Calculated properties

v2-sregTM predicts that Sc2IrAg (space group Fm-3m) (on the lattice of Sc2IrCu) has a density of states within about 0.2 eV of the Fermi level of 0.556 states/eV per atom and a mean Fermi velocity of 4.800 10⁵ m/s.

GGA-PBEsol gives B3N2As (space group No. 21) a volume of 8.2 Å³/atom.

r²SCAN gives NaLi2VO4 (space group I-42m) a hole mass (harmonic mean over directions) of 3.360 m_e.

r²SCAN predicts that NbNiSn (space group F-43m) (at 1.5 GPa) has a lowest optical phonon at the zone centre (negative if imaginary) of 196.1 cm⁻¹.

HSE predicts that NiSiGe (space group No. 31) has a bulk modulus of 130 GPa.

rev-vdW-DF2 predicts that ZrTiNi2Ge4 (space group P4mm) has an energy of formation of -0.55 eV/atom.

PBEsol0 gives RbNiAsF6 (space group No. 143) a calculated band gap of 6.10 eV.

HSE12s predicts that PdNiGe (space group No. 129) has a calculated band gap of 0.00 eV.

optB86b-vdW gives IrNi2ZnB (space group No. 123) an energy of formation of -0.16 eV/atom.

MS1 gives NaGeSb (space group No. 160) an energy of formation of -0.20 eV/atom.

SevenNet-0 (machine-learned potential) predicts that NbNi2Al (space group No. 123) has a lowest optical phonon at the zone centre (negative if imaginary) of 127.9 cm⁻¹.

GGA-PBEsol predicts that LaPtSn (space group P-6m2) (-1.2% biaxial strain in the (11-20) plane) (remark: without LO-TO splitting) has a top optical phonon of 179 cm-1.

HSE gives Y2In3Al3 (space group Pmmm) a shear modulus (Hill average) of 41.28 GPa, a Young's modulus (Hill average) of 102.5 GPa, a Poisson's ratio (Hill average) of 0.241, a longitudinal speed of sound in a polycrystal of 4.591 km/s, a transverse speed of sound in a polycrystal of 2.681 km/s and an elastic Debye temperature of 316.9 K.

r²SCAN predicts that Y3Ru2Pt (space group No. 123) has a resistivity from phonons at 300 K (in the basal plane) of 8.671 μΩ cm, a resistivity from phonons at 300 K (along c) of 5.183 μΩ cm, an electron-phonon coupling constant λ of 0.138 and an electrons' mean free path at 300 K of 23.78 nm.

r²SCAN gives CaSn2Bi (space group No. 123) a lowest optical phonon at the zone centre (negative if imaginary) of 36.12 cm⁻¹.

GGA-PBEsol gives Ta8Si3C (space group No. 164) an energy of formation of -0.03 eV/atom.